First-principles data

[transition-state theory on optB88-vdW//r2SCAN+rVV10 (no better than guessing on published processes)] bare Cu(111) surface relative to amorphous SiO2 with 4.1 OH nm⁻², initial uptake of methoxo(methyl)bis(methylcyclopentadienyl)hafnium after the inhibitor 3-hexyne (100 Pa; a full layer wherever it stays), gas-phase precursor at a pressure of 10 Pa (remark: r2SCAN+rVV10 missed its lab check on sticking probabilities; first steps on ideal surfaces, not a film's selectivity; one patch of a glass that a learned potential made; the limits are for a further step that takes 1 s or no time; the reference surface relaxed to a lower form; the slab has a lower form; this approach missed its lab check on selectivity; uptake on Cu(111) is rough): lower bound on log10 of the ratio of uptake rates, Cu(111) to SiO2, at 150 °C = -10.3, lower bound on log10 of the ratio of uptake rates, Cu(111) to SiO2, at 250 °C = -9.7, lower bound on log10 of the ratio of uptake rates, Cu(111) to SiO2, at 350 °C = -9.2, upper end of the range of log10(rate on Cu(111) / rate on SiO2) for uptake at 150 °C = -2.1, upper end of the range of log10(rate on Cu(111) / rate on SiO2) for uptake at 250 °C = -3.1, upper end of the range of log10(rate on Cu(111) / rate on SiO2) for uptake at 350 °C = -3.6